DFT results

According to GGA-PBEsol, tantalum (Ta) in Im3̄m has a density of states within about 0.4 eV of the Fermi level of 1.273 states/eV per atom, a Drude plasma energy (mean over directions) of 9.101 eV and a resistivity times mean free path, ρλ (mean over directions) of 4.124 10⁻¹⁶ Ω m². As measured, it has a plasma energy of 6.2 eV.
At the SevenNet-0 (machine-learned potential) level, NbHfC₂ in R3̄m shows a volume of 11.9 Å³/atom.
According to GGA-PBE, WTaSi in Ima2 has a formation energy of -0.34 eV/atom.
According to AM05, MgZnAl4O8 in F-43m (remark: doubtful: it includes the strain energy of another functional's geometry) has a formation energy of -2.81 eV/atom.
According to MACE-MPA-0 (machine-learned potential), rubidium superoxide (RbO₂) in I4/mmm has a shear modulus (Hill average) of 8.66 GPa, a Young's modulus (Hill average) of 22.67 GPa, an elastic constant C11 of 29.73 GPa, an elastic constant C12 of 17.69 GPa, an elastic constant C13 of 6.77 GPa and an elastic constant C33 of 58.55 GPa.
At the PET-OMAD-S (machine-learned potential) level, PtSc in R3̄m shows a shear modulus (Hill average) of 40.80 GPa, a Young's modulus (Hill average) of 111.3 GPa, an elastic constant C11 of 168.4 GPa, an elastic constant C12 of 121.6 GPa, an elastic constant C44 of 59.25 GPa and a highest zone-centre vibration of the computed cell of 229.9 cm⁻¹.
According to GGA-PBEsol, boron antimonide (BSb) in F4̄3m has a shear modulus (Hill average) of 86.53 GPa, a Young's modulus (Hill average) of 203.9 GPa, an elastic constant C11 of 193.3 GPa, an elastic constant C12 of 61.76 GPa and an elastic constant C44 of 103.9 GPa.
According to GGA-PBEsol, perovskite potassium magnesium fluoride (remark: without LO-TO splitting) has a highest zone-center phonon of 471 cm-1. When it is measured, the highest zone-centre phonon is 498 cm⁻¹ (cubic perovskite, highest of three infrared-active f1u modes, infrared absorption).
At the r²SCAN level, MoTaN₂ in P6̄m2 shows a formation energy of -0.77 eV/atom.
At the GGA-PBEsol level, ZrHfCN in P4/mmm shows a density of states within about 0.2 eV of the Fermi level of 0.235 states/eV per atom, a mean Fermi velocity of 8.495 10⁵ m/s, a shear modulus (Hill average) of 192.3 GPa, a Young's modulus (Hill average) of 463.1 GPa, an elastic constant C11 of 508.2 GPa and an elastic constant C12 of 164.5 GPa.
At the GGA-PBE level, Li₃NaH₄ in Pm3̄m shows a shear modulus (Hill average) of 31.80 GPa, a Young's modulus (Hill average) of 71.52 GPa, a highest zone-centre vibration of the computed cell of 1135 cm⁻¹, an energy of mixing from LiH and NaH in the Fm-3m structure of 59.67 meV/atom, a Poisson's ratio (Hill average) of 0.125 and a longitudinal speed of sound in a polycrystal of 8.563 km/s.
At the HSE06@PBE level, BNO4 in I-4 shows a computed smallest direct gap of 9.108 eV.